Computed values

amorphous SiO$_2$ with 4.1×10¹⁴ OH/cm², reaction O-[C3H9Si]* + Hf(OtBu)4 → O-Hf(OtBu)3* + [C3H9Si]OtBu (Hf(OtBu)4 = tetrakis(tert-butoxo)hafnium) at a full inhibitor layer of (dimethylamino)trimethylsilane (bound by SiMe3(NMe2) + H* → SiC3H9* + C2H7N; 2.8 per nm²), 1.45 nm² supercell by ωB97M-V//r²SCAN+rVV10 (remark: not checked against measurements; one patch of a glass that a learned potential made; the slab has a lower form) → transition-state energy relative to the separated reactants 1.57 eV, activation energy from the adsorbed state 2.51 eV, reaction energy before product desorption, relative to the separated reactants 1.20 eV, reaction energy to the fully separated products, referenced to the separated reactants -0.33 eV